{"formula": "hexagonal tantalum mononitride (TaN)", "sg": "P-62m, hexagonal", "case": "point defect Ni_Ta, most stable of the symmetry-inequivalent sites", "xc": "r2SCAN meta-GGA", "Bader charge of Ni [e]": 0.60, "magnetic moment of Ni [μB]": 1.04, "relaxation volume [Å³]": -0.7, "shortest Ni-N distance [Å]": 2.03, "shortest Ni-Ta distance [Å]": 2.55}
{"formula": "cubic platinum dialuminide (PtAl2)", "sg": "Fm-3m, cubic", "case": "vacancy-mediated migration of nickel, occupying the Al lattice site, associated with a missing Al atom", "xc": "r2SCAN meta-GGA", "Bader charge of Ni (at the transition state) [e]": -0.34, "magnetic moment of Ni (at the transition state) [μB]": 0, "relaxation volume (at the transition state) [Å³]": -6.3, "shortest Ni-Al distance (at the transition state) [Å]": 2.49, "shortest Ni-Pt distance (at the transition state) [Å]": 2.50}
{"formula": "an extra Ni atom in amorphous AlN", "case": "charge +1, mean over cells", "xc": "r2SCAN meta-GGA", "remark": "a learned potential made the glass", "Bader charge of Ni (at the transition state of migration) [e]": 0.25, "net spin moment (at the transition state of migration) [μB]": 1, "distance from Ni to its nearest atom (at the transition state of migration) [Å]": 1.90, "strain energy of the glass (at the transition state of migration) [eV]": 2.72}